First-principles data

Q³ α-cristobalite SiO2(101) surface (4.9 SiOH nm⁻²), band of the symmetric Si-O stretch of O bonded to two Si (mixed with the symmetric Si-O stretch of O bonded to C and Si; skeletal bend at Si bonded to four O; one mode per cell) at the reacting site after the step O-H* + Si(nPr)(OMe)3 → O-Si(OMe)3* + C3H8, 1.6 nm² supercell by r2SCAN+rVV10 (remark: the product may have lower forms) => mean bond length ⟨r⟩ of the stretching bonds 1.612 angstrom, bond-projected interatomic force constant in Cartesian coordinates 26.7 eV/Å², contribution of the assigned motion to the band 33 %